compound, symmetry, functional, volume [Å³/atom]
tetragonal MgIrNbO6, P4_2nm, r2SCAN meta-GGA, 11.1
orthorhombic CsLiThSe3, Cmcm, r²SCAN+rVV10, 31.1